Calculated properties

With DFT-LDA, we obtain for a neutral Na vacancy in α-NaAlO2 (space group R-3m) (52-atom cell) (remark: doubtful) a net spin magnetisation per cell of 0.263 μ_B and a maximum spin magnetic moment on a single atom of 0.018 μ_B.
Calculations on a Ga_P× center in monoclinic AlAs₃Ga₃P (space group Pm, monoclinic) (simulation box of 32 atoms) with PBE+D3 (remark: doubtful) yield a net spin magnetisation per cell of 0.271 μ_B and a maximum spin magnetic moment on a single atom of 0.033 μ_B.